Relaxed structures from a DFT study of ZnEt2 adsorbed on bare zinc-blende ZnS(110)

They can include metastable forms and reference structures, such as a clean host or a free molecule. Learned potentials proposed many of the starting structures, and made any amorphous part.

A slab (C4H10S30Zn31), relaxed in r2SCAN+rVV10 with the first 24 atoms held:
75
Lattice="11.3905 0 0 0 10.7391 0 0 0 32" pbc="T T F"
S 1.899 3.935 5
S 5.695 3.935 5.001
S 9.492 3.935 5
S 1.899 9.304 5
S 5.695 9.304 5.001
S 9.492 9.304 5
Zn 0 5.002 5.55
Zn 3.797 5.002 5.551
Zn 7.594 5.002 5.551
Zn 0 10.371 5.551
Zn 3.797 10.371 5.551
Zn 7.594 10.371 5.551
S 0 1.351 7.039
S 3.797 1.351 7.039
S 7.594 1.351 7.039
Zn 1.899 2.704 6.959
Zn 5.695 2.704 6.959
Zn 9.492 2.704 6.959
S 0 6.721 7.039
S 3.797 6.72 7.039
S 7.594 6.72 7.039
Zn 1.899 8.074 6.959
Zn 5.695 8.073 6.959
Zn 9.492 8.074 6.959
S 1.895 4.009 8.931
S 5.7 4.027 8.912
S 9.499 4.009 8.935
Zn 0.003 5.383 8.94
Zn 3.787 5.377 8.932
Zn 7.608 5.382 8.937
S 1.897 9.369 8.93
S 5.696 9.372 8.925
S 9.492 9.365 8.936
Zn -0.001 10.733 8.936
Zn 3.792 10.726 8.942
Zn 7.598 10.726 8.932
S 0.002 1.342 10.835
S 3.795 1.335 10.817
S 7.595 1.34 10.817
Zn 5.684 2.67 10.802
S 3.805 6.718 10.832
S 7.58 6.716 10.844
S 0.014 6.752 10.824
Zn 1.908 2.688 10.884
Zn 9.493 2.689 10.89
Zn 1.934 8.118 10.931
Zn 5.684 8.11 10.905
Zn 9.482 8.083 10.923
Zn 3.763 4.987 12.286
Zn 7.606 4.975 12.294
Zn 11.384 5.026 12.282
Zn 0.022 10.357 12.337
Zn 7.599 10.459 12.456
Zn 3.829 10.655 12.673
S 5.678 3.889 12.816
S 1.875 3.932 12.852
S 9.505 3.931 12.856
S 1.944 9.341 12.868
S 5.697 9.304 12.854
S 9.501 9.311 12.873
H 8.24 1.5 13.903
H 2.748 1.277 14.017
Zn 5.618 1.387 14.029
C 3.688 1.248 14.584
C 7.473 1.317 14.668
H 3.741 2.298 14.914
H 7.68 0.333 15.104
H 7.444 3.398 15.347
H 3.458 10.003 15.471
C 7.639 2.401 15.747
C 3.577 0.303 15.785
H 8.656 2.408 16.15
H 4.469 0.344 16.415
H 2.72 0.556 16.415
H 6.955 2.242 16.584
